First-principles data

* amorphous In-Zn oxide (In:Zn = 2:1), O atom (bonded to 4 In at 2.11 to 2.27 Å), defect-free, quenched sample 6: r²SCAN with semicore states (remark: such values missed their lab check; a learned potential made the glass) ¹⁷O quadrupole coupling C_Q (eQV_zz/h) 0.78 MHz
* dissociation of adsorbed Si2H6 into adsorbed SiH3SiH2 and adsorbed H on Ni-terminated δ-Ni2Si(100), axes ordered b < a < c, at a PF3 precoverage of 2.9 nm⁻², periodic surface cell of 1.05 square nanometres: harmonic transition-state theory on r²SCAN+rVV10//rev-vdW-DF2 (remark: the same calculation in rev-vdW-DF2 missed its lab check on clean surfaces' barriers; the layer rearranges into a higher form than its reference, and a lower one may exist; it may split as it lands) lg(k_fwd/s⁻¹) at 200 °C 13.0, lg(k_fwd/s⁻¹) at 300 °C 13.1, lg(k_fwd/s⁻¹) at 400 °C 13.1
* interstitial O in amorphous In-Ga-Zn oxide (In:Ga:Zn = 2:1:3), at a site where it rests at charge 0 as a peroxide ion, with O bonded to Zn at 1.95 Å, Zn at 2.13 Å, In at 2.24 Å, and O bonded to Zn at 2.02 Å, Ga at 2.16 Å, Zn at 2.47 Å: r2SCAN meta-GGA (remark: a learned potential made the glass; not checked against measurements, and a related check on crystals missed; the RPA puts such levels lower in energy; one site in one model) transition level (0/-2) below Ec 0.66 eV
* pristine Al(111), ordered monolayer of the alcohol C10H5F17O (R-OH → RO* + ½ H2, R = 1H,1H,2H,2H-perfluorodecyl), areal density 2.9 nm⁻², 1-molecule supercell: optB88-vdW on rev-vdW-DF2 geometries (remark: not checked against measurements; noisy by about 0.05 eV) work function Φ of the uncoated substrate 4.20 eV
* Si(OEt)4 adsorbed on bare Ti(0001), non-dissociative adsorption, θ = 0.84 nm⁻²: r²SCAN+rVV10 (remark: the slab's magnetism is unchecked; the slab's magnetism is probably much exaggerated; at best metastable, as a reacted form is lower in r2SCAN+rVV10) surface preparation energy (distortion to the adsorption geometry) 0.53 eV, E_def(adsorbate) 2.22 eV, interaction energy (E_int) of the distorted fragments, adsorbate and surface -5.00 eV, change in nonlocal dispersion energy on adsorption -0.81 eV
* a shorted capacitor of wurtzite Al0.86Sc0.14N (0001) between Rh(111) electrodes, 8 cation planes thick, ordered alloy with zigzag chains of the rarer cation, fcc Rh strained to fit the film, abrupt single-domain model: PBEsol on r²SCAN+rVV10 geometries (remark: not checked against measurements) out-of-plane electric field in the film (negative when opposite to the polarization) 0.6 MV/cm
* gallium nitride, As_N–As_N center, net spin moment: 0 μB for charge +2, 1 μB for charge +1: HISS + one-dimensional multiphonon theory with HSE06 coupling (remark: other routes probably dominate; such values missed their lab check badly, and real capture can be far faster) direct nonradiative multiphonon electron capture cross section at T = 300 K, initial charge state +2 1.4e-23 cm²
* the aqueous equilibrium [WO2(C2H3O2)(OH)2(H2O)]⁻ + C2H4O2 ⇌ [WO2(C2H3O2)2(OH)(H2O)]⁻ + H2O, ligand, in any protonation state: acetate: r²SCAN-D4/SMD//B3LYP-D4 with no outer waters (remark: not checked against measurements, and ωB97M-V/SMD's mean absolute error on binding constants is 9.3 log units) log K value for the reaction at 25 °C -1.8
* HfSiO4 (space group I41/amd), Sb on Hf's site, net spin 0 μB at charge +1 and 1 μB at charge 0: DD-r²SCAN (remark: one charge is never the lowest (negative U); such barriers missed their lab check, and real ones can be far lower) classical electron-capture energy barrier from the crossing of the configuration-coordinate curves, initial charge +1 1.47 eV, Eb (Marcus), electron capture, q = +1 1.58 eV, classical hole-capture energy barrier from the crossing of the configuration-coordinate curves, initial charge 0 1.76 eV, non-radiative hole-capture barrier by Marcus theory, starting from charge state 0 1.24 eV
* aqueous-phase conversion of [Ca(C5H7O2)(H2O)5]⁺ to [Ca(C5H7O2)(OH)(H2O)3] with release of H2O and H⁺, ligand, in any protonation state: acetylacetonate: ωB97M-V/SMD//B3LYP-D4 with no outer waters and a literature proton hydration energy (remark: this method missed its lab check; the method's mean absolute error on like measurements is 4.1 log units) pKa value at 25 °C 14.5, standard Gibbs free energy change for the reaction at 25 °C 82.6 kJ mol⁻¹
* an extra Zn atom in amorphous W39Si23N38, relaxed from the largest voids, mean over sites: r2SCAN meta-GGA (remark: this method missed its lab check; a learned potential made the glass; the glass settled further at some sites; single hops understate the barrier to diffusion) min Em (single hop) 1.43 eV
* the reaction Si3H8* → SiH3SiH2* + SiH3* on Si-terminated Mo3Si(110) precovered with 3.7 PF3 per nm², 1.35 nm² cell: optB88-vdW//rev-vdW-DF2 (remark: the same calculation in rev-vdW-DF2 missed its lab check on clean surfaces' barriers; the layer rearranges into a higher form than its reference, and a lower one may exist) forward activation barrier from the adsorbed reactant 1.17 eV, reverse barrier referenced to the products adsorbed separately 1.57 eV, ETS − E(gas-phase reactant) -0.14 eV, difference in gas-referenced transition-state energy between the covered and clean surfaces (covered − clean) 1.38 eV